First-principles data

Q: What does r2SCAN meta-GGA give for monoclinic IrSbAs (P21/c)?
A: The nearest neighbours (Ir–As) is 2.46 Å and the nearest neighbours (Ir–Sb) is 2.66 Å.

Q: What does r²SCAN shifted to the HSE06 gap give for tetragonal InPbAgF6 (P42nm)?
A: The onset of direct absorption at 1 per μm is 5.04 eV, the calculated onset above band gap is 0.21 eV, the onset of direct absorption at 10 per μm is 5.13 eV, the direct absorption at 589 nm is 0.00 per μm and the efficiency of an ideal solar cell 0.5 μm thick by direct absorption is 0.0 %.

Task: estimate the r2SCAN meta-GGA result for tetragonal In2Pd3Ti (P4/mmm).
Answer: quadrupole coupling size (In) 124 MHz and highest NQR line (In) 20.7 MHz

Q: What does r2SCAN meta-GGA give for trigonal Bi2Rh4La3Sb2 (P-3m1) (remark: metallic, and in good metals electrons carry most of the heat)?
A: The bulk over shear modulus is 6.58, the longitudinal sound speed is 3.45 km/s, the transverse sound speed is 1.22 km/s, the mean sound speed is 1.39 km/s, the Debye temperature is 143 K and the minimum lattice thermal conductivity is 0.39 W/(m K).

Task: estimate the r2SCAN meta-GGA result for Eu2ZnVO2S2 (P3m1).
Answer: energy of formation -2.1 eV/atom

Q: What does r²SCAN+rVV10 shifted to the HSE06 gap give for triclinic C18H12N2O4Zn (P-1)?
A: The onset of direct absorption at 1 per μm is 4.26 eV, the calculated onset above band gap is 0.30 eV, the onset of direct absorption at 10 per μm is 4.90 eV, the direct absorption at 589 nm is 0.00 per μm and the efficiency of an ideal solar cell 0.5 μm thick by direct absorption is 0.0 %.

Task: estimate the r2SCAN meta-GGA result for orthorhombic Ni2Mg2Y5 (Cmce).
Answer: field gradient Vzz (Mg) -1.18 ×10²¹ V/m², field gradient's asymmetry (Mg) 0.11, quadrupole coupling size (Mg) 5.68 MHz, highest NQR line (Mg) 1.70 MHz, field gradient Vzz (Ni) -2.26 ×10²¹ V/m² and field gradient's asymmetry (Ni) 0.38

Task: estimate the r2SCAN meta-GGA result for tetragonal Al2CuPt2CrTi2 (P-4m2).
Answer: volume 14 Å³/atom

Q: What does r²SCAN+U give for triclinic Co4Y3Ca9O24 (P1)?
A: The mean electron mass is 37.00 m_e.

Q: What does r2SCAN meta-GGA give for orthorhombic IrMo2B2 (Pnnm)?
A: The unscreened plasma energy of free electrons is 3.41 eV, the least unscreened plasma energy over polarisations is 2.79 eV, the plasmonic quality −ε1/ε2 at 633 nm is 0.28, the sunlight absorbed by an opaque piece is 35 %, the daylight through a 10 nm film is 17 % and the width of hyperbolic range is 0.00 eV.

Task: estimate the HSE06 hybrid DFT result for monoclinic TiBeKTe3 (P21/m).
Answer: calculated least direct gap 0.78 eV

Task: estimate the r2SCAN meta-GGA result for SrPdAgGa2 (I-4m2).
Answer: plasma frequency 5.32 eV, rms Fermi velocity 7.41 ×10⁵ m/s, resistivity times mean free path 13.5 ×10⁻¹⁶ Ω m², lowest plasma frequency 5.27 eV, highest plasma frequency 5.35 eV and resistivity times mean free path along best axis 12.6 ×10⁻¹⁶ Ω m²

Task: estimate the r²SCAN+rVV10 result for TlSe-type InGaSe2 (I4/mcm).
Answer: reflectance (450 nm) 38 %, reflectance (550 nm) 38 %, reflectance (633 nm) 38 % and reflectance (650 nm) 38 %

Task: estimate the r2SCAN meta-GGA result for tetragonal Pd6NiTa (I4/mmm).
Answer: colour CIELAB (L*) 85, colour CIELAB (a*) 1, colour CIELAB (b*) 5 and colour CIELAB (C*) 5

Task: estimate the r2SCAN meta-GGA result for Sr2MgNi3Sn4 (P-4m2).
Answer: calculated band gap 0.0 eV

Task: estimate the r2SCAN meta-GGA result for orthorhombic La3SbN2 (Pmmn).
Answer: energy above hull 13 meV/atom, cohesive energy 5.54 eV/atom, density 6.37 g/cm³ and formation energy with spin-orbit coupling -1.556 eV/atom